[one-shot HSE06 on r2SCAN+rVV10 orbitals and geometries] substrate-free Hf₀.₅Zr₀.₅O₂ film 6 cation layers thick, cut parallel to the (100) plane of the antipolar Pbca crystal, indexed on a 10.0 × 5.2 × 5.1 Å cell, Hf and Zr in alternate planes, with 2 NH3 taken up on each face per 27 Å² cell (remark: not checked against measurements; the bare film is only metastable): integral adsorption energy per NH₃, starting from the uncovered film (negative for exothermic uptake) = -1.019 eV
[r2SCAN+rVV10] free-standing 4-cation-layer film of hexagonal P-3m1 La₂O₃ with (10-10) faces, indexed on a 3.9 × 3.9 × 6.1 Å cell, 2×1 cell, with 2 H2O taken up on each face per 48 Å² cell (remark: this method missed its lab check; the bare film is only metastable): integral adsorption energy per H₂O, starting from the uncovered film (negative for exothermic uptake) = -2.321 eV
[one-shot HSE06 on r2SCAN+rVV10 orbitals and geometries] substrate-free HfO₂ film with a thickness of 6 cation layers, cut parallel to the (010) plane of the polar Pca21 crystal, polar axis c, with 4 H2O taken up on each face per 26 Å² cell (remark: the same calculation in r2SCAN+rVV10 missed its lab check; the bare film is only metastable): integral adsorption energy per H₂O, starting from the uncovered film (negative for exothermic uptake) = -1.067 eV
[LDA on r2SCAN+rVV10 geometries] substrate-free ZrO₂ film with a thickness of 8 cation layers, cut parallel to the (101) plane of the polar Pca21 crystal, polar axis c, with 2 H2O taken up on each face and 1 × (H⁺ taken off on the positive face and H⁺ added on the negative face) per 37 Å² cell (remark: not checked against measurements; the bare film is only metastable): energy change per cell on H₂O uptake, relative to the bare film (negative if favourable) = -8.762 eV